According to DFT (PBEsol), rutile vanadium dioxide (P4₂/mnm) has an electronic density of states near the Fermi level (within about 0.4 eV) of 0.718 states/eV per atom.
At the DFT (PBE) level, the α-Sr₂VO₄(001) surface (19.1 Å film) shows a γ_surf of 0.60 J/m².
According to DFT (PBE), CoPtGeSi (P2₁) has an a of 4.891 angstrom, a cell parameter along the b axis of 4.598 angstrom, a cell parameter along the c axis of 5.008 angstrom, a theoretical density of 10.62 g/cc, a mean nearest-neighbour distance of 2.400 angstrom and an interaxial angle β in the conventional cell of 99.85 degrees.
According to DFT-LDA, V_Zn (q = 0) (site 3 of 3) in CdZnO₂ (P3m1) (36-atom cell) (remark: doubtful: the moment doesn't fit the electron count, so bands are partly filled on this k-mesh) has a net magnetic moment of the simulation cell (spin only) of 1.746 Bohr magnetons and a largest single-site spin moment (m_max) of 0.291 Bohr magnetons.